Simulation summary

compound, case, theory, remark, final-state energy relative to the isolated neutral site and gas-phase HF [eV]
vacant O site near the junction of Si₄O₅N₂ with the (001) surface of Si, "4.7 Å into the amorphous Si4O5N2 from interface 1, total charge 0, reaction: among the atoms of Si-Si + HF, a step that breaks F-H and forms Si-H and Si-F", DFT-r2SCAN, one path at one site in one model; may include a change elsewhere in the stack; the products have a lower arrangement; not checked against measurements, -3.84